Calculated properties

Task: estimate the r²SCAN result for trigonal Y3P2Te (P-3m1).
Answer: plasma energy ħω_p 3.37 eV, rms band velocity at the Fermi level 6.98 ×10⁵ m/s, ρ_0λ product 30.4 ×10⁻¹⁶ Ω m², minimum plasma frequency 1.70 eV, maximum plasma energy ħω_p 3.95 eV and figure of merit ρλ along the optimal transport axis 22.3 ×10⁻¹⁶ Ω m²

Task: estimate the r²SCAN result for tetragonal Sr2Au5Ga2 (P4/mmm).
Answer: Im ε_inter at ħω = 0.5 eV 108, Im ε_inter at ħω = 0.75 eV 55, Im ε_inter at ħω = 1 eV 33, Im ε_inter at ħω = 1.25 eV 23, Im ε_inter at ħω = 1.5 eV 14 and Im ε_inter at ħω = 2 eV 9.8

Task: estimate the r²SCAN result for La3Zn4Si2 (C2/m).
Answer: bare Drude plasma energy 2.33 eV, smallest principal value of unscreened ħω_p 1.79 eV, lowest-energy plasmon 12.89 eV, total solar absorptance of an opaque surface 49 %, T_vis of a 10 nm film 28 % and hyperbolic bandwidth 0.00 eV

Q: What does r2SCAN+rVV10 give for hexagonal CaGa2Sb2 (P63/mmc)?
A: The σ_abs/V for a small spherical nanoparticle in water at λ = 400–700 nm is 5.5 μm²/μm³ and the σ_abs/V for a small spherical nanoparticle in water at λ = 700–1350 nm is 0.68 μm²/μm³.

Task: estimate the r²SCAN result for tetragonal CsCuC2 (P42/mmc).
Answer: E_f 0.22 eV per atom

Q: What does r2SCAN+rVV10 give for tetragonal AgCuCdSnSe4 (I-4)?
A: The Sn 5s electron count per atom (filled states) is 1.3, the centre of gravity of the occupied Sn 5s states with respect to the Fermi energy is -8.48 eV, the Sn 5p electron count per atom (filled states) is 2.0, the Se 4p electron count per atom (filled states) is 4.8 and the centre of gravity of the occupied Se 4p states with respect to the Fermi energy is -3.26 eV.

Task: estimate the HSE06 result for monoclinic Cs7Cu6F19 (P21/c).
Answer: theoretical direct band gap 4.70 eV

Task: estimate the r²SCAN result for Sr2CaRh4As3 (P-4m2).
Answer: interband ε_2 averaged over 800–2500 nm 28